When Ta3W2C5 (010) (Immm) (film thickness 8.8 Å) is calculated with rMS-RPBEl, the work function is 3.66 eV.